Simulation summary

## ordered Sn0.125Ge0.125Si0.75O2 [C2], under biaxial strain of +2% in the (010) plane
DFT (PBEsol) results
total energy per atom referenced to zero strain: 1.016 meV atom⁻¹
half-trace of the in-plane stress tensor (compression negative): 0.726 GPa

## NbBiZn2N4 [Pm], under biaxial strain of -1.5% in the (010) plane
PET-OMAD-S (machine-learned potential) results
total energy per atom referenced to zero strain: 4.249 meV atom⁻¹
half-trace of the in-plane stress tensor (compression negative): -3.508 GPa

## MoSnS4 [P-6m2], +2.4% equibiaxial strain in (0001), other strain components zero
vdW-DF-C09 results
total energy per atom referenced to zero strain: 15.90 meV atom⁻¹
half-trace of the in-plane stress tensor (compression negative): 5.209 GPa

## ordered MoSe0.5Te1.5 [P3m1], -3% strain along the [0001] axis, no transverse cell relaxation
DFT-LDA results
total energy per atom referenced to zero strain: 4.906 meV atom⁻¹
tension-positive uniaxial stress: -2.288 GPa

## Ti2S3O [Amm2], uniaxial [010] strain of +1.6%
DFT-LDA results
remark: doubtful: it includes the strain energy of another functional's geometry
total energy per atom referenced to zero strain: 5.446 meV atom⁻¹

## β-trisilicon tetranitride [P63/m], -2.4% equibiaxial strain in (10-10), other strain components zero
DFT (PBEsol) results
total energy per atom referenced to zero strain: 22.92 meV atom⁻¹
half-trace of the in-plane stress tensor (compression negative): -15.31 GPa

## PdNiIn3 [P3m1], +1.5% uniaxial strain along [0001]
DFT (PBEsol) results
remark: doubtful
total energy per atom referenced to zero strain: 2.095 meV atom⁻¹

## ordered Ta0.5Nb0.5Co2 [P-3m1], under biaxial strain of -2% in the (0001) plane
DFT (PBE) results
remark: doubtful
total energy per atom referenced to zero strain: 13.24 meV atom⁻¹

## ordered Ga0.5Al0.5N [Cm], under biaxial strain of +1% in the (010) plane
CHGNet 0.3.0 (machine-learned potential) results
total energy per atom referenced to zero strain: 2.027 meV atom⁻¹
half-trace of the in-plane stress tensor (compression negative): 2.935 GPa

## SnPb3SeTe3 [P4/mmm], uniaxial [110] strain of +1%
DFT (PBEsol) results
total energy per atom referenced to zero strain: 1.121 meV atom⁻¹
tension-positive uniaxial stress: 1.226 GPa

## In4P3Sb [Amm2], +1.2% uniaxial strain along [010]
DFT-LDA results
total energy per atom referenced to zero strain: 0.968 meV atom⁻¹
tension-positive uniaxial stress: 0.954 GPa

## EuTiO3 (europium(II) titanate) [Pm-3m], +2% strain along the [110] axis, no transverse cell relaxation
CHGNet 0.3.0 (machine-learned potential) results
total energy per atom referenced to zero strain: 3.899 meV atom⁻¹
tension-positive uniaxial stress: 4.935 GPa